First-principles data

Task: estimate the DFT (r2SCAN) result for lanthanum oxide in C2/m, No. 12.
Answer: mean surface energy of the equilibrium shape 0.37 J/m², share of the equilibrium shape on its main form of face 63 %, flatness of the equilibrium shape 4.33, elongation of the equilibrium shape 1.04, sphericity of the equilibrium shape 0.64 and formation energy of a 5 nm particle -3.492 eV per atom

Task: estimate the DFT (r2SCAN) result for scandium oxide in R3̄c, No. 167.
Answer: mean surface energy of the equilibrium shape 1.48 J/m², share of the equilibrium shape on its main form of face 56 %, flatness of the equilibrium shape 1, elongation of the equilibrium shape 1.04, sphericity of the equilibrium shape 0.93 and formation energy of a 5 nm particle -3.681 eV per atom

Task: estimate the DFT (r2SCAN) result for PrCuO2 in P63/mmc.
Answer: mean surface energy of the equilibrium shape 0.86 J/m², share of the equilibrium shape on its main form of face 53 %, flatness of the equilibrium shape 1, elongation of the equilibrium shape 1.69, sphericity of the equilibrium shape 0.90 and formation energy of a 5 nm particle -2.269 eV per atom

Task: estimate the r2SCAN+rVV10 result for zincblende manganese selenide.
Answer: mean surface energy of the equilibrium shape 0.64 J/m², flatness of the equilibrium shape 1, elongation of the equilibrium shape 1, sphericity of the equilibrium shape 0.90 and formation energy of a 5 nm particle -0.776 eV per atom

Task: estimate the DFT (r2SCAN) result for HfHgB in P-3m1.
Answer: mean surface energy of the equilibrium shape 1.45 J/m², share of the equilibrium shape on its main form of face 31 %, flatness of the equilibrium shape 1.45, elongation of the equilibrium shape 1, sphericity of the equilibrium shape 0.92 and formation energy of a 5 nm particle -0.393 eV per atom

Task: estimate the r2SCAN+rVV10 result for AlZrTe in P4/nmm, No. 129 (remark: with most of the surface rearranged).
Answer: mean surface energy of the equilibrium shape 0.81 J/m², share of the equilibrium shape on its main form of face 45 %, flatness of the equilibrium shape 2.16, elongation of the equilibrium shape 1, sphericity of the equilibrium shape 0.83 and formation energy of a 5 nm particle -0.538 eV per atom

Task: estimate the DFT (r2SCAN) result for LaUSe₂ in R3̄m, No. 166.
Answer: mean surface energy of the equilibrium shape 0.56 J/m², share of the equilibrium shape on its main form of face 100 %, flatness of the equilibrium shape 1, elongation of the equilibrium shape 1, sphericity of the equilibrium shape 0.81 and formation energy of a 5 nm particle -1.695 eV per atom

Q: What does r2SCAN+rVV10 give for Cs₃Al₁₁O₁₈ in P2₁/m, No. 11?
A: The mean surface energy of the equilibrium shape is 0.57 J/m², the share of the equilibrium shape on its main form of face is 70 %, the flatness of the equilibrium shape is 4.48, the elongation of the equilibrium shape is 1.08, the sphericity of the equilibrium shape is 0.62 and the formation energy of a 5 nm particle is -3.041 eV per atom.

Task: estimate the r2SCAN+rVV10 result for ZnSe in P-3m1.
Answer: mean surface energy of the equilibrium shape 0.22 J/m², flatness of the equilibrium shape 1, elongation of the equilibrium shape 2.29, sphericity of the equilibrium shape 0.80 and formation energy of a 5 nm particle -0.654 eV per atom
Experiment gives ZnSe (F-43m) a surface energy of 0.6 J/m² ((110) face, fracture energy, fracture experiments).

Task: estimate the DFT (r2SCAN) result for Ti₄Fe₃Hg₂ in I4/mmm, No. 139.
Answer: mean surface energy of the equilibrium shape 1.10 J/m², share of the equilibrium shape on its main form of face 53 % and elongation of the equilibrium shape 1

Q: What does DFT (r2SCAN) give for Zr₃Pb₂B₄ in P6̄m2, No. 187?
A: The mean surface energy of the equilibrium shape is 0.63 J/m², the share of the equilibrium shape on its main form of face is 76 %, the flatness of the equilibrium shape is 5.56, the elongation of the equilibrium shape is 1 and the formation energy of a 5 nm particle is -0.590 eV per atom.

Q: What does r2SCAN+rVV10 give for ordered CsSe₁.₅S₀.₅ in P2₁/c, No. 14?
A: The mean surface energy of the equilibrium shape is 0.22 J/m², the share of the equilibrium shape on its main form of face is 24 %, the flatness of the equilibrium shape is 1.13, the elongation of the equilibrium shape is 1.09, the sphericity of the equilibrium shape is 0.94 and the formation energy of a 5 nm particle is -0.764 eV per atom.

Task: estimate the r2SCAN+rVV10 result for BaLa₅Sb₂Te₄ in P4/mmm, No. 123.
Answer: mean surface energy of the equilibrium shape 0.52 J/m², share of the equilibrium shape on its main form of face 62 %, flatness of the equilibrium shape 1.23, elongation of the equilibrium shape 1, sphericity of the equilibrium shape 0.80 and formation energy of a 5 nm particle -1.608 eV per atom

Q: What does r2SCAN+rVV10 give for polonium monosulfide in Cccm, No. 66 (remark: with most of the surface rearranged)?
A: The mean surface energy of the equilibrium shape is 0.36 J/m², the share of the equilibrium shape on its main form of face is 42 %, the flatness of the equilibrium shape is 1.02, the elongation of the equilibrium shape is 1.46, the sphericity of the equilibrium shape is 0.93 and the formation energy of a 5 nm particle is 0.091 eV per atom.

Q: What does DFT (r2SCAN) give for KCaReO5 in P4/nmm?
A: The mean surface energy of the equilibrium shape is 0.27 J/m², the share of the equilibrium shape on its main form of face is 48 %, the flatness of the equilibrium shape is 2.69, the elongation of the equilibrium shape is 1, the sphericity of the equilibrium shape is 0.79 and the formation energy of a 5 nm particle is -2.301 eV per atom.

Q: What does r2SCAN+rVV10 give for ScRu2Si2 in I4/mmm (face: (0 0 1))?
A: The mean surface energy of the equilibrium shape is 2.16 J/m², the share of the equilibrium shape on its main form of face is 33 %, the flatness of the equilibrium shape is 1.37, the elongation of the equilibrium shape is 1, the sphericity of the equilibrium shape is 0.95 and the formation energy of a 5 nm particle is -0.577 eV per atom.